{"formula": "Mn3Ga4", "sg": "C2/m", "case": "(11-3) surface", "xc": "DFT-r2SCAN", "electron work function [eV]": 4.47}
{"formula": "tetragonal As1 Cu3 Te4", "sg": "I-42m", "case": "(102) surface plane", "xc": "r²SCAN+rVV10", "electron work function [eV]": 5.14}
{"formula": "orthorhombic ThWB4 (thorium tungsten boride)", "sg": "Cmmm", "case": "(110) surface plane", "xc": "DFT-r2SCAN", "electron work function [eV]": 3.89}
{"formula": "Fe6Zn", "sg": "R-3m", "case": "(01-15) surface", "xc": "DFT-r2SCAN", "electron work function [eV]": 3.83}
{"formula": "Ti2Ge3", "sg": "Cmce", "case": "(111) surface", "xc": "DFT-r2SCAN", "electron work function [eV]": 4.49}
{"formula": "orthorhombic intermetallic Y3Pd", "sg": "Pnma", "case": "(031) surface plane", "xc": "DFT-r2SCAN", "electron work function [eV]": 3.34}
{"formula": "Li4MgGe", "sg": "P-3m1", "case": "(01-14) surface", "xc": "DFT-r2SCAN", "electron work function [eV]": 3.28}
{"formula": "rhombohedral LiFe6Ge5 (lithium iron germanide)", "sg": "R-3m", "case": "(10-14) surface plane", "xc": "DFT-r2SCAN", "electron work function [eV]": 4.19}
{"formula": "A15 Mo3Ir", "case": "(210) surface plane", "xc": "DFT (LDA)", "electron work function [eV]": 4.78}
{"formula": "C15 HfCo2", "sg": "Fd-3m", "case": "(211) surface", "xc": "DFT-r2SCAN", "electron work function [eV]": 4.14}
{"formula": "orthorhombic intermetallic MnAl3", "sg": "Cmcm", "case": "(111) surface plane", "xc": "DFT-r2SCAN", "electron work function [eV]": 4.27}
{"formula": "Mn3Al2B2", "sg": "Cmmm", "case": "(151) surface", "xc": "DFT-r2SCAN", "electron work function [eV]": 4.47}
{"formula": "L12 Pt3In", "sg": "Pm-3m", "case": "(211) surface plane", "xc": "DFT-r2SCAN", "electron work function [eV]": 4.85}
{"formula": "hexagonal intermetallic Zr5HgPb3", "sg": "P63/mcm", "case": "(11-22) surface plane", "xc": "DFT-r2SCAN", "electron work function [eV]": 3.96}
{"formula": "FeCo", "sg": "Fd-3m", "case": "(100) surface", "xc": "DFT-r2SCAN", "electron work function [eV]": 3.77}
{"formula": "tetragonal intermetallic Sm3Mg2Al", "sg": "P4/mmm", "case": "(103) surface plane", "xc": "DFT-r2SCAN", "electron work function [eV]": 3.57}
{"formula": "tetragonal intermetallic MnFeAl", "sg": "P4/nmm", "case": "(110) surface plane", "xc": "DFT-r2SCAN", "electron work function [eV]": 4.57}
{"formula": "TaAlB", "sg": "Cmcm", "case": "(010) surface", "xc": "DFT-r2SCAN", "electron work function [eV]": 3.10}
{"formula": "cubic intermetallic MnIn4", "sg": "Im-3m", "case": "(310) surface plane", "xc": "DFT-r2SCAN", "electron work function [eV]": 3.91}
{"formula": "CuAl2-type dichromium boride", "case": "(332) surface plane, treated as non-magnetic", "measured": "Cr2B (phase not stated): work function = 2.58 eV (298 K)", "xc": "DFT-r2SCAN", "electron work function [eV]": 4.69}
{"formula": "monoclinic intermetallic Nd2PdAu2", "sg": "C2/m", "case": "(001) surface plane", "xc": "DFT-r2SCAN", "electron work function [eV]": 3.12}
{"formula": "τ4-FeAl3Si2", "sg": "Pbcn", "case": "(010) surface plane, treated as non-magnetic", "xc": "DFT-r2SCAN", "electron work function [eV]": 4.32}
{"formula": "orthorhombic V5B6 (vanadium boride)", "sg": "Cmmm", "case": "(101) surface plane", "xc": "DFT-r2SCAN", "electron work function [eV]": 4.66}
{"formula": "Co2MnSn", "sg": "Fm-3m", "case": "(311) surface", "xc": "DFT-PBEsol", "electron work function [eV]": 4.25}
{"formula": "tetragonal MgMnGe (magnesium manganese germanide)", "sg": "P4/nmm", "case": "(001) surface plane", "xc": "DFT-r2SCAN", "electron work function [eV]": 3.46}
{"formula": "cubic intermetallic ZrZn", "sg": "Pm-3m", "case": "(211) surface plane", "xc": "DFT-r2SCAN", "electron work function [eV]": 3.78}
{"formula": "orthorhombic TmMnSi (thulium manganese silicide)", "sg": "Pnma", "case": "(101) surface plane", "xc": "DFT-r2SCAN", "electron work function [eV]": 3.25}
{"formula": "cubic CaPtGe (calcium platinum germanide)", "sg": "P213", "case": "(201) surface plane", "xc": "DFT-r2SCAN", "electron work function [eV]": 3.85}
{"formula": "hexagonal V4GaC2 (vanadium gallium carbide)", "sg": "P63/mmc", "case": "(20-21) surface plane", "xc": "DFT-r2SCAN", "electron work function [eV]": 4.26}
{"formula": "tetragonal intermetallic Ti3Zn2", "sg": "I4/mmm", "case": "(110) surface plane", "xc": "DFT-r2SCAN", "electron work function [eV]": 3.91}
{"formula": "trigonal intermetallic Au2ZnGa2", "sg": "P-3m1", "case": "(0001) surface plane", "xc": "DFT-r2SCAN", "electron work function [eV]": 4.63}
{"formula": "Mg2Ni7", "sg": "C2/m", "case": "(20-1) surface", "xc": "DFT-r2SCAN", "electron work function [eV]": 4.20}